Simulation summary

According to r2SCAN, Ag₂Mg₃F₈ (No. 12) has a root-mean-square displacement of Ag along one axis at 0 K of 0.047 Å, a root-mean-square displacement of Mg along one axis at 0 K of 0.053 Å and a root-mean-square displacement of F along one axis at 0 K of 0.064 Å.
At the r2SCAN level, chenite (Pb₄Cu(SO₄)₂(OH)₆) shows a root-mean-square displacement of Pb along one axis at 0 K of 0.037 Å, a root-mean-square displacement of Cu along one axis at 0 K of 0.045 Å, a root-mean-square displacement of H along one axis at 0 K of 0.138 Å, a root-mean-square displacement of S along one axis at 0 K of 0.048 Å and a root-mean-square displacement of O along one axis at 0 K of 0.068 Å.
According to r2SCAN, Gd5O4(SeO3)2Br3 (C2/m) has a root-mean-square displacement of Gd along one axis at 0 K of 0.032 Å, a root-mean-square displacement of Se along one axis at 0 K of 0.038 Å, a root-mean-square displacement of Br along one axis at 0 K of 0.052 Å and a root-mean-square displacement of O along one axis at 0 K of 0.062 Å.
At the r2SCAN level, Tl₂SrO₄ (No. 62) shows a root-mean-square displacement of Tl along one axis at 0 K of 0.031 Å, a root-mean-square displacement of Sr along one axis at 0 K of 0.040 Å and a root-mean-square displacement of O along one axis at 0 K of 0.061 Å.
At the r2SCAN+rVV10 level, CaAgBi (No. 186) shows a root-mean-square displacement of Ca along one axis at 0 K of 0.056 Å, a root-mean-square displacement of Ag along one axis at 0 K of 0.047 Å and a root-mean-square displacement of Bi along one axis at 0 K of 0.035 Å.
At the r2SCAN level, Ba2ZrSnO6 (Fm-3m) shows a root-mean-square displacement of Ba along one axis at 0 K of 0.036 Å, a root-mean-square displacement of Zr along one axis at 0 K of 0.031 Å, a root-mean-square displacement of Sn along one axis at 0 K of 0.028 Å and a root-mean-square displacement of O along one axis at 0 K of 0.060 Å.
According to r2SCAN, B2 RuAl (No. 221) has a root-mean-square displacement of Ru along one axis at 0 K of 0.033 Å and a root-mean-square displacement of Al along one axis at 0 K of 0.048 Å.
According to r2SCAN, BiTa7O19 (P-6c2) has a root-mean-square displacement of Bi along one axis at 0 K of 0.037 Å, a root-mean-square displacement of Ta along one axis at 0 K of 0.028 Å and a root-mean-square displacement of O along one axis at 0 K of 0.056 Å.
According to r2SCAN, orthorhombic perovskite LaScO₃ has a root-mean-square displacement of La along one axis at 0 K of 0.034 Å, a root-mean-square displacement of Sc along one axis at 0 K of 0.039 Å and a root-mean-square displacement of O along one axis at 0 K of 0.059 Å.
According to r2SCAN, NaSi₂N₃ (No. 36) has a root-mean-square displacement of Na along one axis at 0 K of 0.059 Å, a root-mean-square displacement of Si along one axis at 0 K of 0.038 Å and a root-mean-square displacement of N along one axis at 0 K of 0.050 Å.
According to r2SCAN, CaZnGe₂N₄ (No. 82) has a root-mean-square displacement of Ca along one axis at 0 K of 0.050 Å, a root-mean-square displacement of Zn along one axis at 0 K of 0.043 Å, a root-mean-square displacement of Ge along one axis at 0 K of 0.034 Å and a root-mean-square displacement of N along one axis at 0 K of 0.053 Å.
According to r2SCAN, PdSn₄ (No. 68) has a root-mean-square displacement of Pd along one axis at 0 K of 0.040 Å and a root-mean-square displacement of Sn along one axis at 0 K of 0.043 Å.